amorphous In-Zn oxide (In:Zn = 1:5), O atom (bonded to 2 In and 2 Zn at 1.98 to 2.20 Å), defect-free, quenched sample 3 | LAK on r2SCAN geometries (remark: such values missed their lab check; a learned potential made the glass; the sign means little, as η is near 1) | ¹⁷O quadrupole coupling C_Q (eQV_zz/h): -2.84 MHz
exit-channel complex of the gas-phase RuHF$_{4}$ + BH$_{3}$ → RuH$_{2}$F$_{3}$ + BH$_{2}$F ligand exchange, on the quartet potential energy surface | ωB97M-V//ωB97X-D3(BJ) (remark: not checked against measurements) | enthalpy relative to the separated reactants at 298 K: -78.1 kJ/mol
fluorinated β-Ga2O3(010), with 11.6 F per nm², ligand transfer F* + AlCl(CH3)2 → Cl* + AlF(CH3)2, which hands Cl to a top Ga atom (originally bonded to 3 F and 2 O; already with 1 Cl in place of as many F), 1.37 nm² cell | RPBE//r2SCAN+rVV10 (remark: not checked against measurements; the surface is metastable, as it has a lower form) | energy of the most stable bound state found, relative to the separated reactants: -1.17 eV
zincblende gallium(III) arsenide, Ga–Ga complex (GaAs–GaAs), charge 0, spin 1, about Cs symmetry, nucleus: Ga with 4 As at 2.45 to 2.47 Å, 6.13 Å from the atom with the most spin | DD-PBE0 on HSE06 geometries (remark: the ground state is unsure) | ∫(ρ↑ − ρ↓) dV over the atom's Voronoi cell: 0.037 electrons
cubic yttrium(III) oxide (#206), Ca–Zr complex (CaY–ZrY), ground-state structure at each charge state q | HSEsol (remark: the supercell may bias an open shell's anisotropy; not checked against measurements) | lower bound over defect orientations of the formation energy change per unit tensile biaxial strain in the (001) plane, charge +1, Fermi level at VBM: 25 meV/% | largest (most positive) strain derivative of the formation energy among defect orientations, (001) biaxial tension, charge state +1, Fermi level at the valence band maximum: 52 meV/% | strain derivative of the defect formation energy for uniaxial stress along [110] (tensile strain positive), charge state +1, E$_{F}$ at the VBM, minimum over defect orientations: -1 meV/% | strain coefficient of the formation energy (tension positive) for uniaxial loading along [110] with free lateral relaxation, most positive over orientations, charge +1, Fermi level at E$_{V}$: 43 meV/%
MgZnSe2 (P-4m2), Sn on Mg's site, an ordered alloy | DFT-HSE06 (remark: the host's gap may be too narrow) | ε(2+/1+) − E$_{v}$: 1.51 eV | E$_{c}$ − ε(2+/1+): 1.44 eV | ε(1+/0) − E$_{v}$: 1.80 eV | E$_{c}$ − ε(1+/0): 1.14 eV
YAl$_{3}$N$_{4}$ (#8), Sc replacing Al (ScAl), ordered-alloy cell, site 2a, N coordination number 4, mean distance to these N atoms 1.95 Å, with elemental reference states as the atomic chemical potentials | DFT-HSE06 (remark: a hybrid suits this metal reservoir poorly; not checked against measurements) | energy of defect formation with the Fermi level at the gap centre: -1.05 eV | favoured charge state with the Fermi energy at the middle of the band gap: 0.00 e | formation energy at the VBM for charge state 0: -1.05 eV
gaseous Se(OiPr)2, name: diisopropoxoselenium | ωB97M-V//ωB97X-D3(BJ) | Se 4p weight in the excess-electron MO of the relaxed anion: 58 % | O 2p weight in the excess-electron MO of the relaxed anion: 35 % | r$_{rms}$ of the extra electron's orbital in the relaxed anion: 1.9 Å
zincblende indium(III) phosphide, P–vacancy complex (PIn–VIn), charge 0, spin 1/2, about Cs symmetry, nucleus: In with 4 P at 2.55 to 2.57 Å, 2.55 Å from the atom with the most spin | DFT-HSE06 (remark: a lower, rearranged state exists; the isotropic part lacks core polarization) | Fermi contact hyperfine parameter a of ¹¹⁵In: -100 MHz | axial component of the ¹¹⁵In hyperfine tensor, (A∥ − a$_{iso}$)/2: -1.62 MHz
a free-standing (110) film of 6 cation layers cut from rutile (P42/mnm) TiO2, 2×1 cell, bare, doped with 2 Ga for Ti and 1 O vacancy per 38 Å² cell, dopants in the second cation layer | one-shot HSE06 on r2SCAN+rVV10 orbitals and geometries (remark: the same calculation in r2SCAN+rVV10 missed its lab check) | segregation energy per Ga atom from the film center, negative if favored: 0.042 eV per Ga
gaseous ZrCl3(NEt2), name: trichloro(diethylamido)zirconium | G0W0@ωB97X-D3(BJ)//ωB97X-D3(BJ) (remark: not checked against measurements) | E$_{B}$ of occupied level 19 (numbered from the HOMO, degenerate levels grouped): 38.0 eV
polar orthorhombic (Pca21) Hf0.5Zr0.5O2 with Ba on 3.12% of the cation sites and compensating vacancies on 1.56% of the O sites, (001) film at +3% biaxial strain, one quasi-random Zr16Hf15BaO63 cell, uniform polarization reversal with oxygen crossing the cation planes, through Pbcm | DFT-PBEsol (remark: the same calculation in r2SCAN+rVV10 missed its lab check; real films switch at far lower fields) | ideal coercive field from the steepest point of the switching energy profile, forward: 15.5 MV/cm | backward intrinsic coercive field (maximum-slope estimate from the switching path): 15.5 MV/cm
the aqueous equilibrium [As(C6H4O2)(OH)4]⁻ + C6H6O2 ⇌ [As(C6H4O2)2(OH)2]⁻ + 2 H2O, ligand, in any protonation state: catecholate | PBE0-D3(BJ)/SMD//B3LYP-D4 with no outer waters (remark: not checked against measurements, and ωB97M-V/SMD's mean absolute error on binding constants is 9.3 log units) | decadic logarithm of K$_{eq}$ at 25 °C: 6.3
a Zn vacancy with added 2 H near the interface of amorphous Al2O3 on ZnO(11-20), 2.3 Å into the ZnO from interface 1 | DFT-r2SCAN (remark: one site in one model; not checked against measurements) | binding energy (positive if bound) relative to 2 separate atoms of interstitial H 5.5 Å into the ZnO (Fermi level at the VBM of ZnO): 3.99 eV | binding energy (positive if bound) relative to 2 separate atoms of interstitial H 5.5 Å into the ZnO (Fermi level at mid-gap of ZnO): 4.80 eV | binding energy (positive if bound) relative to 2 separate atoms of interstitial H 5.5 Å into the ZnO (Fermi level at the CBM of ZnO): 4.80 eV
hydroxylated monoclinic HfO$_{2}$(-111) surface (2.3 terminal OH/nm², 2.3 bridging OH/nm²), surface Hf atom (bonded to 6 O, and to Cl of the adsorbate; 1.5 Å below the adsorbate-free surface's top heavy atom) beside intact adsorbed SiH3Cl, adsorbed at an areal density of 0.76/nm² | PBEsol ΔSCF on r2SCAN+rVV10 geometries (remark: its lab check passed, but had no case like this; partly dissociated, with a bond stretched by over 18%; at best metastable, as a reacted form is lower; less sure for a transition metal in a compound) | ΔE$_{B}$(Hf 4f7/2) relative to the substrate line: 0.20 eV
a shorted capacitor of wurtzite Al0.86Sc0.14N (0001) between N-ended MoN(0001) electrodes, 8 cation planes thick, ordered alloy with zigzag chains of the rarer cation, NiAs-type MoN strained to fit the film, abrupt single-domain model | r2SCAN+rVV10 (remark: not checked against measurements) | minor principal strain imposed on the electrode to fit the film (positive in tension): -2.2 % | higher principal misfit strain in the electrode fitted to the film (+ tensile, − compressive): -1.9 %
HN(CH$_{3}$)$_{2}$ on the mixed aluminum/ruthenium-terminated RuAl (110) surface | rev-vdW-DF2 (remark: this method missed its lab check) | E$_{ads}$ (negative if bound): -1.28 eV | formation energy w.r.t. CH$_{4}$(g) + NH$_{3}$(g) + H$_{2}$(g): 0.62 eV
Br adsorbed on clean Pd(111), coverage 7.6 nm⁻², removal of one surface atom as PdBr2(g), cell area 0.79 nm² | rev-vdW-DF2//r2SCAN+rVV10 (remark: not checked against measurements; a rebuilt layer, which a real surface needn't reach; an upper bound; its electronic state is in doubt; r2SCAN+rVV10's magnetism here may be an artefact) | removal energy at the easiest site found, with any ligands taken from the surface: 2.74 eV
one Ru atom on unsupported monolayer hexagonal BN containing a Stone-Wales defect, at its adsorption site for approach from above, sheet supercell of 72 atoms | r2SCAN+rVV10 (remark: the atom heals the defect) | energy of the highest occupied state referenced to the atom-side vacuum level: -4.57 eV
a 6-atom Ta cluster on bare ZrN(100), lowest form found, unreacted with the surface | r2SCAN+rVV10 (remark: this method missed its lab check; a larger cell may hold a lower, longer shape) | binding energy per atom relative to isolated adatoms (positive = bound): 1.86 eV | ΔE per atom relative to bulk metal: 1.63 eV | energy released per atom on forming the adsorbed cluster from free gas-phase atoms (positive if exothermic): 6.68 eV | energy to split into supported clusters of 4 and 2 atoms: 2.15 eV | energy to split into supported clusters of 3 and 3 atoms: 3.78 eV
4H-carborundum, Sc–C complex (Sc$_\text{Si}$–C$_\text{i}$), 4H polytype, charge -1, on the Si site with 4 C at 1.88 to 1.89 Å and the C site with 4 Si at 1.89 Å, atom: C with 1 C at 1.35 Å, 1 Si at 1.72 Å and 1 Sc at 2.10 Å, part of the defect | r2SCAN ΔSCF (remark: such values missed their lab check) | initial-state contribution to the C 1s core-level shift relative to the average over C sites in the perfect crystal: 0.10 eV
amorphous oxide with a metal composition of In:Ga:Zn = 2:1:3, In atom (with a share of the trapped electrons; neighbours O at 2.06, 2.09, 2.14 and 2.24 Å; nearest metal Zn at 3.13 Å; 2.09 Å from the defect) at an O vacancy (charge 0; the missing O was bonded to 3 In and 1 Zn; nearest metals Zn at 1.9 Å, In at 1.9 Å, In at 2.1 Å, In at 2.3 Å and Ga at 3.3 Å) | DFT-r2SCAN (remark: a learned potential made the glass) | defect-induced increase in the s-electron population of the atom's sphere: 0.06
all-amorphous Al$_{2}$O$_{3}$-on-In$_{3}$GaZn$_{2}$O$_{8}$ stack, O atom (bonded to 1 H at 0.97 Å and 3 Al at 1.91 to 1.99 Å; bonded to the added H; 4.6 Å into the amorphous Al2O3 from the interface) at interstitial H (charge +1; 3.6 Å into the amorphous Al2O3 from the interface) in a stack | r2SCAN ΔSCF on HSE06 geometries (remark: atoms' shifts narrowly missed their lab check; one small model of the interface; includes a wider rearrangement of the stack) | change in the same atom's O 1s binding energy on introducing the defect: 3.33 eV
amorphous oxide with a metal composition of In:Ga:Zn = 1:3:6, O atom (bonded to 2 In and 2 Zn; 3.23 Å from the defect) at an O vacancy holding two H (charge +2; as one H on metal and a hydroxyl; the missing O was bonded to 3 In and 1 Zn; nearest metals In at 2.2 Å, In at 2.4 Å, Zn at 2.5 Å, In at 3.1 Å and In at 3.2 Å) | DFT-r2SCAN (remark: not checked against measurements; a learned potential made the glass; without the cell's charged background, about 0.2 eV higher per unit of positive charge; with the core hole its sign may differ) | O 1s XPS binding energy shift (initial-state approximation) referenced to the mean of all O sites in the defect-free film: 0.38 eV | O 1s binding energy shift without final-state effects, relative to the same atom in the absence of the defect: 0.04 eV
step H$_{2}$O* → OH* + H* on DMBD-precovered Ru(10-15) (1.2 DMBD/nm²), 1.69 nm² cell, dmbd: 2,3-dimethylbutadiene | harmonic transition-state theory on RPBE//rev-vdW-DF2 | log10(k$_{f}$/s⁻¹) at 200 °C: 7.9 | log10(k$_{f}$/s⁻¹) at 300 °C: 8.7 | log10(k$_{f}$/s⁻¹) at 400 °C: 9.3 | lg(k$_{rev}$/s⁻¹) at 300 °C, site-normalised, unit coverages: 0.2
α-PbO$_{2}$-structured TiO$_{2}$ with 2 Sc_Ti and 1 Mo_Ti substitutions in 16 formula units, minimum-energy configuration among those examined, at zero applied stress | DFT-PBEsol (remark: the same calculation in r2SCAN+rVV10 missed its lab check; the rutile cell can't hold a distortion that may lower it; these methods wrongly put other TiO2 phases below rutile; the α-PbO2-type cell's phonons weren't tested) | energy relative to rutile: -31.6 meV per formula unit
diffusion of the pair of substitutional Cu and a vacancy on Ni sites along the (110) twin boundary in MnP-type NiSi | DFT-PBEsol (remark: not checked against measurements) | migration energy along [001]: 2.14 eV | migration energy along [1-10]: 2.14 eV | lowest-direction migration energy relative to bulk: -0.38 eV | migration barrier in the easiest direction minus the bulk's, plus the segregation energy: -0.98 eV
gas-phase Zr(N(CH$_{3}$)$_{2}$)4 + OH -> Zr(CH$_{3}$NCH$_{2}$)(N(CH$_{3}$)$_{2}$)3 + H$_{2}$O | ωB97X-D3(BJ) | reacting C-H bond length in reactant 1: 1.10 Å | Mayer bond order of the reacting C-H bond in the first reactant: 0.95 | Hirshfeld partial charge on the Zr atom of the first reactant: 0.67 e | net atomic charge on the first reactant's reaction-site C from Hirshfeld population analysis: -0.07 e
zircon-type hafnium orthosilicate, Ni replacing Hf (NiHf), total spin moment of 2 μB in the -2 charge state and 1 μB in the -3 charge state | DFT-HSE06 (remark: such energies were too low in their lab check) | vertical photoionization energy for electron emission from charge state -3: 1.69 eV | vertical emission energy for radiative hole capture at charge state -3: 5.55 eV
the reaction Ni(tmeda)Cl2* + Al(C2H5)2* → Ni(tmeda)Cl* + Al(C2H5)2Cl* on Al-terminated NiAl(100), tmeda: tetramethylethylenediamine | harmonic transition-state theory on rev-vdW-DF2 (remark: this method missed its lab check on barriers; further bonds break past the saddle) | log₁₀(k$_{1}$/s⁻¹), forward step, per site with θ = 1 for each adsorbed reactant, T = 200 °C: 8.8 | log₁₀(k$_{1}$/s⁻¹), forward step, per site with θ = 1 for each adsorbed reactant, T = 300 °C: 9.3 | log₁₀(k$_{1}$/s⁻¹), forward step, per site with θ = 1 for each adsorbed reactant, T = 400 °C: 9.7 | lg(k$_{rev}$/s⁻¹) at 300 °C, site-normalised, unit coverages: 9.2
single Ni atom adsorbed on Rh(100) | r2SCAN+rVV10 | distance to the closest Rh atom at the energetically most favorable site: 2.45 Å | adatom height at the lowest-energy site, relative to the outermost atom of the clean surface: 1.56 Å | Bader charge in the most favourable adsorption site: 0.23 e | absolute Hirshfeld spin moment of the adatom at its most stable site: 1.18 μ_B
alpha-aluminium oxide (#167), Pt interstitial migration, path: the lowest for long-range travel, charge +2 | DFT-HSE06 (remark: a change of spin could lower the barrier; a rival form or path lies close; the supercell may bias an open shell's anisotropy; not checked against measurements) | ∂E$_{m}$/∂ε$_{biax}$ in the (001) plane, tensile strain positive: 62 meV/% | (∂E$_{m}$/∂ε)_min over orientations, uniaxial stress along [100], tension positive: -17 meV/% | maximum strain derivative of the migration barrier over orientations, uniaxial stress along [100] (tensile strain positive): 74 meV/%